DFT results

According to transition-state theory on optB88-vdW//r²SCAN+rVV10, the reaction O-[C6H11]* + MoCl5 → O-MoCl4* + [C6H11]Cl at a full inhibitor layer of 3-hexyne (bound by hexyne + H* → C6H11*; 2.5 per nm²), less one molecule per cell, on a-HfO₂ with a surface OH coverage of 6.7 per nm² (1.19 nm² cell, gas at 10 Pa) (remark: not checked against measurements; one patch of a glass that a learned potential made; with estimated vibrations) has a log10 of the rate constant of the reaction from the adsorbed state in s⁻¹ (400 °C) of 1.0.
At the ωB97M-V//ωB97X-D3(BJ) level, gaseous HiPr-amd (name: N,N'-diisopropylacetamidine) shows a change in the cation's energy on relaxing from the neutral's geometry of -0.35 eV.